r2SCAN meta-GGA run on β-Rb2CO3 in Pnma finished: formation energy relative to the convex hull = 0.0 meV/atom, E_coh per atom = 4.82 eV atom⁻¹, mass density = 3.45 g/cc [lab value: Rb2CO3 (P21/c): density = 3.5 g/cm³]
r2SCAN meta-GGA run on tetragonal CoNi2Ga3 in P4/mmm, tetragonal finished: compression modulus = 176 GPa
r2SCAN meta-GGA run on orthorhombic BaMgAg in Pnma, orthorhombic finished: Ba 5d PDOS at E_F (states/eV/Ba atom) = 1.17, Ag 4d PDOS at E_F (states/eV/Ag atom) = 0.033
r2SCAN meta-GGA run on orthorhombic Sc3HfSi8 in Pmm2, orthorhombic finished: reflectivity at 450 nm = 48 %, reflectivity at 550 nm = 54 %, reflectivity at 633 nm = 56 %, reflectivity at 650 nm = 56 %
r2SCAN meta-GGA run on BiSc2TeO8 in Cmmm finished: elastic constant C44 = 79.0 GPa, elastic constant C55 = 85.5 GPa, elastic constant C66 = 36.8 GPa
r2SCAN meta-GGA run on orthorhombic MgSnP14 in Pnma, orthorhombic finished: modulus of rigidity (G) = 15.2 GPa, E = 38.0 GPa, Poisson coefficient = 0.25, mass density = 2.66 g/cc, bulk modulus B = 18.1 GPa, Ranganathan–Ostoja-Starzewski anisotropy index = 5.5
r2SCAN+rVV10 run on orthorhombic Ba5GeBi2 in Pnma, orthorhombic finished: mean net atomic charge of Ba from Bader analysis = 1.16 e, mean net atomic charge of Ge from Bader analysis = -2.07 e, mean net atomic charge of Bi from Bader analysis = -1.86 e
r2SCAN meta-GGA run on orthorhombic K5SbO4F2 in Amm2, orthorhombic finished: formation energy relative to the convex hull = 30 meV/atom, E_coh per atom = 3.77 eV atom⁻¹, mass density = 2.88 g/cc, formation energy per atom including spin-orbit coupling = -2.104 eV atom⁻¹
r2SCAN meta-GGA run on Ba4SrAu2O8 in I4/mmm finished: energy separation between the two highest valence bands = 0.00 eV
r2SCAN meta-GGA run on monoclinic Sr2Mg3Zn2 in C2/m, monoclinic finished: elastic constant C11 = 45.2 GPa, elastic constant C12 = 27.1 GPa, elastic constant C13 = 16.7 GPa, elastic constant C22 = 51.7 GPa, elastic constant C23 = 27.8 GPa, elastic constant C33 = 44.9 GPa
r2SCAN shifted to the HSE06 gap run on orthorhombic BaSi2 finished: RI (long-wavelength limit) = 3.38, optical dielectric constant = 11.5, refractive index at 589 nm = 4.21, Δn (long-wavelength limit) = 0.041, birefringence (λ = 589 nm) = 0.745, optical absorption edge at 1 μm⁻¹ (direct transitions only) = 1.43 eV
r2SCAN+rVV10 run on monoclinic K2CeMgSe4 in P2/m, monoclinic finished: electric field gradient (EFG) V_zz at cerium nuclei = -6.02 ×10²¹ V/m², asymmetry parameter of the electric field gradient at Ce = 0.99, electric field gradient (EFG) V_zz at magnesium nuclei = -0.28 ×10²¹ V/m², asymmetry parameter of the electric field gradient at Mg = 0.54, magnitude of the Mg quadrupole coupling constant = 1.34 MHz, highest nuclear quadrupole resonance frequency of magnesium = 0.383 MHz